Computed values

Compound	Space group	Case	Theory	Result	experiment
SiAs2Se5	P21/c	-	r²SCAN	ρ_calc 4.15 g/cc; formation energy with respect to competing phases 8 meV atom⁻¹; cohesive energy of the solid 3.16 eV/atom	-
anatase-type ZrO2	I41/amd	no spin	r²SCAN	ρ_calc 4.75 g/cc; cohesive energy of the solid 7.48 eV/atom	ZrO2 (phase not stated): density 6 g/cm³ (commercial gauge block ceramic), cohesive energy 7.6 eV per atom
tetragonal ZrNiP	I41md, no. 109	-	r2SCAN+rVV10	ρ_calc 6.83 g/cc; cohesive energy of the solid 6.07 eV/atom; DOS(EF) 0.66 per eV per atom	-
hexagonal WFeSi2	P-6m2, no. 187	-	r²SCAN	ρ_calc 9.19 g/cc; formation energy with respect to competing phases 253 meV atom⁻¹; cohesive energy of the solid 5.52 eV/atom; DOS(EF) 0.27 per eV per atom	-
cubic Cs2MgGe4	F-43m, no. 216	-	r²SCAN	ρ_calc 4.27 g/cc; formation energy with respect to competing phases 43 meV atom⁻¹; cohesive energy of the solid 2.89 eV/atom	-
monoclinic Mg2VO3	P21/m, no. 11	-	r2SCAN+U	ρ_calc 4.27 g/cc; formation energy with respect to competing phases 3 meV atom⁻¹	-
monoclinic V4SiAs4	P21/m, no. 11	-	r2SCAN+rVV10	ρ_calc 6.23 g/cc; formation energy with respect to competing phases 74 meV atom⁻¹; cohesive energy of the solid 4.63 eV/atom; DOS(EF) 0.31 per eV per atom	-
orthorhombic sodium nickel trifluoride (NaNiF3)	Pnma, no. 62	-	r²SCAN	ρ_calc 4.11 g/cc; formation energy with respect to competing phases -23 meV atom⁻¹; cohesive energy of the solid 4.25 eV/atom	-